Simulation summary

TiSi (Pnma), interstitial C, most stable site, C taken from CH4 with release of H2 by r2SCAN+rVV10 on rescaled r2SCAN geometries (remark: not checked against measurements) -> dissolution energy neglecting zero-point vibrations 2.88 eV, heat of solution with the ZPE correction calculated in r2SCAN 2.32 eV
CuAl2 intermetallic (I4/mcm), interstitial argon atom, most stable site, Ar next to 8 Al and 4 Cu, host Al displaced off the lattice sites, Ar taken from Ar gas by r2SCAN+rVV10 on rescaled r2SCAN geometries (remark: not checked against measurements; the small cell strains the interstitial, raising its energy) -> dissolution energy neglecting zero-point vibrations 6.14 eV, heat of solution with the ZPE correction calculated in r2SCAN 6.17 eV
titanium boride TiB2 (P6/mmm), nickel-for-titanium substitution, chemical potentials bounded by the elemental phases or spontaneous vacancy formation, competing compounds not considered by optB86b-vdW on r2SCAN geometries (remark: not checked against measurements; may not be converged with the cell's size) -> heat of solution of bulk nickel at the Ti-rich limit 4.58 eV, heat of solution of bulk nickel at the B-rich limit 1.29 eV
Ir (Fm-3m), F bound to a monovacancy, relative to the vacancy-free host, F adjacent to 9 Ir, HF as F source and H2 as by-product by r²SCAN (remark: not checked against measurements) -> dissolution energy neglecting zero-point vibrations 4.55 eV, solution energy E_sol including zero-point energy 4.47 eV
amorphous sp²-bonded BN, one Kr atom, at one cell's lowest site, centred 2.76 Å from the nearest atom of the undisturbed glass, closest contact Kr to N 3.01 Å by r2SCAN+rVV10 (remark: not checked against measurements; the glass is a bond-switching model) -> binding energy of the dissolved species in the host (free gas as zero, negative if bound) 0.28 eV, solution-energy zero-point correction ΔE_ZPE 0.02 eV
La atom inserted into amorphous Si2N2O, q = +3, E_F = E_g/2 above the VBM, average of the lowest-energy sites of all cells by r2SCAN+rVV10 on r2SCAN geometries (remark: not checked against measurements; a learned potential made the glass; the guest binds to a flaw of the glass in some cells) -> solution energy relative to bulk La -0.68 eV, solution energy relative to a free lanthanum atom -4.89 eV
interstitial metal impurity, Cu, in hydrogenated amorphous Si with 10 at.% H, q = -1, E_F = E_g/2 above the VBM, average of the lowest-energy sites of all cells by DD-PBE0 on r2SCAN geometries (remark: not checked against measurements; a learned potential made the glass; the glass settled further in some cells) -> solution energy relative to a free copper atom -3.03 eV
Au (Fm-3m), H bound to a monovacancy, H coordinated by 3 Au, vacancy formation energy included, H referenced to gas-phase H2 by RPBE on rescaled r2SCAN geometries (remark: not checked against measurements) -> dissolution energy neglecting zero-point vibrations 0.99 eV, heat of solution with the ZPE correction calculated in r2SCAN 1.01 eV
zirconium carbide ZrC (Fm-3m), one H atom captured by the C monovacancy, H coordinated by 6 Zr, vacancy formation energy included, H referenced to H2 gas and removed C to elemental C by r2SCAN+rVV10 on rescaled r2SCAN geometries (remark: not checked against measurements) -> dissolution energy neglecting zero-point vibrations 0.05 eV, heat of solution with the ZPE correction calculated in r2SCAN 0.06 eV
Ti atom inserted into amorphous Ta75Si25, relaxation started from the biggest holes in the network, averaged over sites by PBEsol on r2SCAN geometries (remark: not checked against measurements; a learned potential made the glass) -> solution energy relative to bulk Ti 0.97 eV
Ni3Al intermetallic (Pm-3m), one C atom captured by the Ni monovacancy, C coordination: 5 Ni, vacancy E_f included, C ref.: CH4 with H2 evolved, Ni ref.: pure element by r²SCAN (remark: not checked against measurements; run without spin, though r2SCAN would give the crystal moments) -> dissolution energy neglecting zero-point vibrations 2.48 eV, solution energy E_sol including zero-point energy 1.93 eV
tungsten carbide WC (P-6m2), copper-for-carbon substitution, chemical potentials bounded by the elemental phases or spontaneous vacancy formation, competing compounds not considered by r²SCAN (remark: not checked against measurements) -> heat of solution of bulk copper at the W-rich limit 6.10 eV, heat of solution of bulk copper at the C-rich limit 6.56 eV
Tl atom inserted into amorphous SiO2, total cell charge 0, mean over cells of the lowest-energy site by r²SCAN (remark: not checked against measurements; a learned potential made the glass) -> solution energy relative to bulk Tl 1.76 eV, solution energy relative to a free thallium atom -0.32 eV
hafnium nitride HfN (Fm-3m), manganese-for-hafnium substitution by RPBE on r2SCAN geometries (remark: not checked against measurements) -> Mn impurity formation energy, referenced to bulk Mn and bulk Hf 2.30 eV
organosilicate glass (SiCOH) with two methyl groups to three Si (modelled as Si27C18O45H54), one Ar atom, at one cell's lowest site, centred 2.79 Å from the nearest atom of the undisturbed glass, closest contact Ar to H 2.89 Å by r2SCAN+rVV10 (remark: not checked against measurements; the glass is a bond-switching model) -> binding energy of the dissolved species in the host (free gas as zero, negative if bound) -0.26 eV, solution-energy zero-point correction ΔE_ZPE 0.01 eV
Al3Sc intermetallic (Pm-3m), one C atom captured by the Sc monovacancy, C neighbors: 4 Al + 1 Sc, incl. vacancy formation energy, μ(C) = μ(diamond), μ(Sc) = μ(elemental Sc) by r2SCAN+rVV10 on rescaled r2SCAN geometries (remark: not checked against measurements; a site further from the vacancy may bind it more) -> dissolution energy neglecting zero-point vibrations 3.66 eV